- Ge6SnTe8 (R-3): r2SCAN+rVV10 volume 30.9 Å³/atom
- Au-Ag-Cu-Sn compound Au7AgCuSn3 (Imm2), -2.4% uniaxial strain along [010]: MACE-MPA-0 (machine-learned potential) volume 19.0 Å³/atom
- Ba-Ca-Ta-Ir compound Ba3CaTa4Ir4 (I4mm), +0.8% uniaxial strain along [100]: PBEsol volume 25.6 Å³/atom
- Zn3BeSeTe3 (Amm2): HSE06 volume 25.7 Å³/atom